free-standing Hf₀.₅Zr₀.₅O₂ slab (parent phase: tetragonal P42/nmc, orientation: (100), cation layers: 8), Miller indices w.r.t. a = 3.6, b = 3.6, c = 5.2 Å, alternating Hf/Zr planes, 1×(3O→2N) per face, 37 Å² cell; r2SCAN+rVV10 (remark: not checked against measurements; it may have no barrier to the lower form; only metastable); average bond length of 2-fold coordinated O at the surface with the higher vacuum level 2.03 Å; average Bader charge of O bonded to 2 cations at the surface with the higher vacuum level -1.34 e; average bond length of 3-fold coordinated O at the surface with the higher vacuum level 2.12 Å; average Bader charge of O bonded to 3 cations at the surface with the higher vacuum level -1.33 e